Computed values

r2SCAN on HSE06 geometries gives Rh substituting for Zr in baddeleyite (ZrO2) (charge +1, spin 1, about C1 symmetry, nucleus: Zr with 7 O at 2.03 to 2.32 Å, 3.45 Å from the atom with the most spin) (remark: not checked against measurements) a quadrupolar coupling constant of ⁹¹Zr of -19.9 MHz.